Calculated properties

revPBE gives TiHfSrBaO6 [Pmm2] (remark: doubtful: it includes the strain energy of another functional's geometry) a mixing enthalpy with respect to Cm BaSrTi2O6 and Cm BaSrHf2O6 of 2.479 meV atom⁻¹.